{"compound": "thermal ALD of Mo on Mo(110) from MoCl5, then Si2H6", "system": "doses: 10 Pa for 2 s then 100 Pa for 10 s, with 5 s purges", "method": "a mean-field microkinetic model on optB88-vdW//rev-vdW-DF2 (worse than guessing on published processes)", "remark": "this model missed its lab check; some by-products' volatility is assumed; no growth of Mo; that may be false, as this functional puts deposition too far uphill", "net growth per cycle of molybdenum at a deposition temperature of 300 °C [atoms/nm²]": 0.050}
{"compound": "single Ta adatom on α-cristobalite SiO2(101) with 4.9 single silanols per nm²", "system": "unreacted with the surface", "method": "r2SCAN+rVV10", "remark": "this method missed its lab check; rests on an intact structure that is metastable against reacting with the surface", "atomic binding energy to the surface, referenced to the atom in vacuum (positive if bound) [eV]": 1.22}
{"compound": "isolated neutral Cd–Sn atom pair", "system": "lowest electronic state found, head-on collision, by centre-of-mass energy", "method": "scalar-relativistic r2SCAN", "remark": "not checked against measurements", "minimum approach distance at an energy of 1000 eV [Å]": 0.721, "minimum approach distance at an energy of 3000 eV [Å]": 0.521}
{"compound": "Co", "space_group": "P63/mmc", "system": "interstitial B, ferromagnetic, most stable site, B next to 6 Co, B taken from α-rhombohedral B", "method": "PBEsol on rescaled RPBE geometries", "remark": "the same calculation in RPBE missed its lab check on heats of solution", "solution energy without ZPE correction [eV]": 0.63}
{"compound": "the C54 TiSi2(001) / 3.4 F atoms per nm² / C54 TiSi2(001) junction", "system": "listed from the bottom up, close-packed rows parallel, with a the shortest axis and c the longest", "method": "r²SCAN", "remark": "this method missed its lab check; an idealized interface; the parted faces rebuild", "interface-stack work of separation, weakest plane [J/m^2]": 1.96}
{"compound": "the gas-phase dissociative ionization e⁻ + MoHCl2 → MoHCl⁺ (rearranged) + Cl + 2 e⁻", "method": "r2SCAN-D4//ωB97X-D3(BJ)", "remark": "not checked against measurements", "0 K thermochemical limit for the reaction [eV]": 12.35}
{"compound": "amorphous phase of InGaZnO4 (270 K/ps quench)", "system": "O atom (bonded to 1 In and 3 Zn at 1.96 to 2.22 Å), defect-free, quenched sample 6", "method": "r2SCAN with semicore states", "remark": "such values missed their lab check; a learned potential made the glass; the sign means little, as η is near 1", "¹⁷O quadrupole coupling C_Q (eQV_zz/h) [MHz]": -3.45}
{"compound": "gas-phase electron-impact dissociative ionization In(SiCl3)Cl2 + e⁻ → Cl⁺ + In(SiCl3)Cl + 2e⁻", "method": "r2SCAN-D4//ωB97X-D3(BJ)", "remark": "not checked against measurements", "0 K thermochemical limit for the reaction [eV]": 16.77}
{"compound": "monoclinic ZrO2", "system": "osmium atom occupying a zirconium lattice site (Os_{Zr}), net spin 1 μB at charge -3 and 0 μB at charge -4, in a metastable form at charge -4", "method": "r²SCAN", "remark": "one charge is never the lowest (negative U); it has rearranged away from the named sites; one charge would lose its carrier to a band; the host also self-traps holes; such values missed their lab check", "emission linewidth at 0 K for hole capture by the -4 charge state [eV]": 0.46}
{"compound": "β-Si3N4(0001) with 6.0 F and 6.0 NH per nm²", "system": "C atom (in C4H10AlO; bonded to 3 H and Al) of reacted AlMe2(OiPr) (split into C4H10AlFO (with F from the slab, on F) and CH3 (on Si)), coverage 0.67 per nm²", "method": "r2SCAN ΔSCF on r2SCAN+rVV10 geometries", "remark": "its lab check passed, but had no case like this; other products may be lower", "C 1s binding energy (referenced to the vacuum level of the adsorbate-free surface, calibrated to one measured line) [eV]": 288.85}
{"compound": "a-Al2O3 slab with 7.2 surface OH per nm²", "system": "reaction OH* + AcOH → OAc* + H2O (AcOH = acetic acid), 1.11 nm² cell", "method": "r2SCAN+rVV10", "remark": "one patch of a glass that a learned potential made; the slab has a lower form", "H–O separation at the saddle point for the bond that forms [Å]": 1.53, "Al–O separation at the saddle point for the bond that forms [Å]": 2.64, "O–H separation at the saddle point for the bond that breaks [Å]": 1.03, "Al–O separation at the saddle point for the bond that breaks [Å]": 1.76, "TS imaginary frequency (lower bound) [cm^-1]": 74, "ZPE correction to ETS (reference: separated reactants) [eV]": 0.05}
{"compound": "gaseous AlH2(OSiMe3)⁺", "system": "doublet, cation of: dihydrido(trimethylsiloxo)aluminium", "method": "ωB97X-D3(BJ)", "ZPE [eV]": 3.459}
{"compound": "gas-phase reaction Al(CH3CH(CH3)O)(CH3)2 + Si(OCH3)(OSiH3)3 → Al(OSi(OSiH3)3)(CH3)2 + CH3CH(CH3)OCH3", "system": "second reactant: a molecular model of a methoxy group; surface modeled: silica", "method": "r2SCAN-D4//ωB97X-D3(BJ)", "remark": "not checked against measurements", "activation enthalpy ΔH‡ at 298 K for the singlet pathway from isolated reactants [kJ mol⁻¹]": 91.0}
{"compound": "the aqueous oxidation of the Ge-Ge bond of Ge(GeH3)2(OH)-GeH3 (a cluster model of germanium) by peracetic acid", "system": "3 further explicit waters, etchant at 1 mol/L, one-step oxidation", "method": "PBE0-D3(BJ)/SMD//B3LYP-D4", "remark": "this method missed its lab check; the change with temperature is unreliable; B3LYP-D4 and ωB97M-V disagree, so the saddle may be misplaced; ωB97M-V's barriers for Ge and SiGe are far above those from measured etch rates", "log10 of the reaction rate per bond in 1/s from the Eyring equation at 80 °C with 1 M etchant": -5.5}
{"compound": "amorphous multicomponent oxide with In, Ga and Zn cations in a mole ratio of 2:1:2", "system": "O atom (bonded to 2 In and 2 Zn; 3.67 Å from the defect) (the lower in coupling of 2 such) at interstitial H (charge -1; as H on metal; nearest metals Zn at 1.6 Å, In at 2.0 Å, Zn at 2.8 Å, Zn at 3.5 Å and Zn at 3.6 Å)", "method": "LAK on r2SCAN geometries", "remark": "such values missed their lab check; a learned potential made the glass; usually not the lowest form at this charge; the sign means little, as η is near 1", "¹⁷O quadrupole coupling C_Q (eQV_zz/h) [MHz]": 2.36}
{"compound": "CH2(ads) → CH(ads) + H(ads) on the Ni(111) surface", "method": "harmonic transition-state theory on RPBE//rev-vdW-DF2", "decadic logarithm of the forward rate coefficient in s⁻¹ at 200 °C": 10.4, "decadic logarithm of the forward rate coefficient in s⁻¹ at 300 °C": 10.9, "decadic logarithm of the forward rate coefficient in s⁻¹ at 400 °C": 11.3, "log10 of the reverse reaction rate per site in s⁻¹ at unit coverages and 300 °C": 7.9}
{"compound": "gaseous TaO", "system": "name: tantalum monoxide", "method": "ωB97M-V//ωB97X-D3(BJ)", "remark": "not checked against measurements; includes a large, rough spin-orbit shift", "EA_v [eV]": 0.74, "adiabatic electron affinity [eV]": 0.79, "VDE of the anion [eV]": 0.87}
{"compound": "isolated neutral C–Ru atom pair", "system": "lowest electronic state found, relative to the separate atoms", "method": "scalar-relativistic CCSD(T)", "remark": "not checked against measurements", "V(r = 0.45 Å) [eV]": 737.0, "V(r = 0.5 Å) [eV]": 545.8, "V(r = 0.6 Å) [eV]": 310.6, "V(r = 0.7 Å) [eV]": 176.6, "V(r = 0.8 Å) [eV]": 96.78, "V(r = 0.9 Å) [eV]": 51.11}
{"compound": "alpha-Sb2Te3", "system": "hafnium atom occupying an antimony lattice site (Hf_{Sb})", "method": "HSE06 + a hydrogenic model with r2SCAN's band mass", "remark": "an unsure finite-size correction; spin-orbit coupling matters here, and is left out; less sure for a partly filled d or f shell; this method missed its lab check", "(+1/0) defect level above the top of the valence band [eV]": 0.43, "(+1/0) defect level below the bottom of the conduction band [eV]": 0.00}
{"compound": "hydroxylated (111) surface of MgO with 13.1 bridging OH nm⁻²", "system": "reaction OH* + aniline → NHPh* + H2O (surface group's replacement), 0.91 nm² cell", "method": "rev-vdW-DF2//r2SCAN+rVV10", "remark": "not checked against measurements; the product isn't quite the equation's", "reaction energy ΔE, separated reactants → separated products [eV]": 1.03, "energy change from separated reactants to products still adsorbed on the surface [eV]": 1.75}
{"compound": "SrPtGe3", "space_group": "I4mm", "system": "r2SCAN structure", "method": "PBEsol + Boltzmann transport with a constant mean free path", "remark": "the same calculation in r2SCAN missed its lab check", "ordinary low-field Hall coefficient RH for B ∥ a at 295 K (negative for electrons) [×10⁻¹⁰ m³/C]": 0.377, "295 K low-field ordinary Hall coefficient (B along c, electrons negative, holes positive) [×10⁻¹⁰ m³/C]": 4.51, "direction-averaged ordinary low-field Hall coefficient RH at 295 K (negative for electrons) [×10⁻¹⁰ m³/C]": 1.75}
{"compound": "β-ZrF4 (-111) surface", "system": "reaction Zr(Me2amd)* + 3 F* → Zr vacancy + ZrF3(Me2amd)(g) (Me2amd = N,N'-dimethylacetamidinate) at a top Zr atom (originally bonded to 6 F), 1.80 nm² cell", "method": "RPBE//r2SCAN+rVV10", "remark": "not checked against measurements", "ΔE_des of the etch product [eV]": 0.46}
{"compound": "SiCl4 adsorbed on fluorinated monoclinic HfO2(-111), with 18.3 F per nm²", "system": "coverage 0.76 per nm², intact", "method": "r2SCAN+rVV10", "remark": "the surface is metastable, as it has a lower form", "net atoms-in-molecules (Bader) charge on the adsorbate [e]": 0.04, "VL shift upon adsorption [eV]": -0.14}
{"compound": "isolated neutral Br–In atom pair", "system": "lowest electronic state found, the interaction energy over the bare nuclei's repulsion", "method": "scalar-relativistic r2SCAN", "remark": "not checked against measurements", "φ(r = 1.3 Å)": 0.00279, "φ(r = 1.4 Å)": 0.00196, "φ(r = 1.5 Å)": 0.00133, "φ(r = 1.6 Å)": 0.000864, "φ(r = 1.8 Å)": 0.000241, "φ(r = 2 Å)": -0.000109}
{"compound": "CoSi2", "space_group": "Fm-3m", "system": "free-standing 3.07 nm thick (111) film, 30 atomic layers, both faces Si-terminated and cut 0.77 Å above the next Co layer, with 8.2 O atoms/nm² adsorbed in an ordered layer on the top face, 300 K, current along [1-21]", "method": "PBEsol on rescaled r2SCAN geometries", "remark": "not checked against measurements", "ballistic conductance per unit width for a Fermi level shift of -0.2 eV [G₀/nm]": 30.5, "ballistic conductance per unit width for a Fermi level shift of -0.1 eV [G₀/nm]": 29.2, "ballistic conductance per unit width for a Fermi level shift of +0.1 eV [G₀/nm]": 26.1, "ballistic conductance per unit width for a Fermi level shift of +0.2 eV [G₀/nm]": 24.5}
{"compound": "clean (110) surface of tungsten", "system": "reaction HfCpCl3 → Hf(C5H5)Cl2* + Cl* (HfCpCl3 = trichloro(cyclopentadienyl)hafnium) at a full inhibitor layer of acetic acid (bound by AcOH → C2H3O2* + ½ H2; 7.4 per nm²), less one molecule per cell,, 1.48 nm² cell", "method": "rev-vdW-DF2//r2SCAN+rVV10", "remark": "not checked against measurements; its electronic state is in doubt; the inhibitors move aside, over an unknown barrier", "transition-state energy relative to the separated reactants [eV]": 2.22, "energy barrier with respect to the adsorbed state [eV]": 2.57}
{"compound": "monoclinic P21/c ZrO2 doped with 6.25% Si on the cation sites", "system": "clamped to the polar phase's (111) plane at +2% biaxial strain, in its own lowest orientation, one quasi-random Zr30Si2O64 cell", "method": "r2SCAN+rVV10", "remark": "not checked against measurements", "shortest lattice parameter of the pseudocubic cell [Å]": 4.978, "intermediate pseudo-cubic cell parameter [Å]": 5.184, "length of the longest pseudocubic cell edge [Å]": 5.285}
{"compound": "[FeCl(H2O)5]⁺ + Cl⁻ ⇌ [FeCl2(H2O)4] + H2O in water", "method": "PBE0-D3(BJ)/SMD//B3LYP-D4 with 12 explicit outer waters", "remark": "the same calculation in ωB97M-V/SMD missed its lab check; the method's mean absolute error on like measurements is 2.2 log units", "log K for binding at 25 °C": 0.8}
{"compound": "Ruddlesden-Popper phase Ca2TiO4", "system": "(001) film at -2% biaxial strain, space group Pbca, the ideal Ruddlesden-Popper cell's axes a ≤ b, single domain at 0 K and fixed strain", "method": "GGA-PBEsol", "remark": "the same calculation in r2SCAN+rVV10 missed its lab check", "average static permittivity ⟨εs⟩": 52.1, "out-of-plane static dielectric constant": 20.0, "static dielectric constant along a": 68.2, "static dielectric constant along b": 68.2, "zero-frequency relative permittivity for E ∥ c": 20.0}
{"compound": "F-43m InAs with [Sn_In] = 1.1×10²¹ cm⁻³ (6.25% of In sites)", "system": "periodic array of neutral dopants, at the undoped r2SCAN+rVV10 lattice, no spin-orbit coupling", "method": "LAK on r2SCAN geometries", "remark": "not checked against measurements; the mass is rough, as the band is strongly mixed", "Fermi-surface band velocity as a fraction of the undoped band's, corrected for folding by the dopant superlattice": 0.97}
{"compound": "B–N bond scission in aqueous B(OH)2-NHSiH3, a molecular model of SiBN, by H2O with the aid of H3PO4", "system": "3 further explicit waters, etchant at 1 mol/L, an alternative to the lowest path found, associative path", "method": "PBE0-D3(BJ)/SMD//B3LYP-D4", "remark": "this method missed its lab check", "Gibbs energy of activation at 25 °C taken as the largest increase from the reactants or any preceding minimum [kJ mol⁻¹]": 58.7}
{"compound": "CH2NCH2(ads) → CH2NCH(ads) + H(ads) on Si-terminated tetragonal MoSi2(112)", "method": "optB88-vdW//rev-vdW-DF2", "remark": "the same calculation in rev-vdW-DF2 missed its lab check", "activation energy (Ea) relative to the adsorbed reactant state [eV]": 1.20}